Calculated properties

Crystal  Symmetry  Case  Method  Remark  Result  measured
EuClBr  Pnma  -  PBE+U  -  largest single-site spin moment (m_max) 6.740 Bohr magnetons  -
Al2CS  P3m1  -  SCAN  doubtful: it includes the strain energy of another functional's geometry  E_f -0.62 eV/atom  -
InAsSTe2  -  isolated sheet, in the unit cell of InSbSTe2  GGA-PBE  doubtful  CBM depth below vacuum 5.76 eV  -
trigonal IrCu2  P-3m1  -  GGA-PBE  without LO-TO splitting  highest phonon wavenumber at q = 0 (without LO–TO splitting) 238 cm⁻¹  -
hexagonal vanadium nitride (VN)  P6_3mc  -  r²SCAN  -  θD from the mean sound velocity 554.9 K  VN (NaCl type, Fm-3m): Debye temperature 527 K (298 K, diffraction, X-ray Debye-Waller factors)
tetragonal Nb2SiC  P4/mmm  -2% equibiaxial strain in (001)  PBE+SOC  -  mean density of states in a window of roughly ±0.2 eV centred on EF 0.510 states/eV per atom; average Fermi velocity 5.809 10⁵ m/s  -
tetragonal HfSnSi2O8  I-4m2  -  DFT-LDA  -  directional harmonic mean hole mass ⟨1/mh*⟩⁻¹ 2.291 mₑ  -
orthorhombic CdSnSSe  Pmm2  -  r²SCAN  -  mean density of states in a window of roughly ±0.2 eV centred on EF 0.133 states/eV per atom  -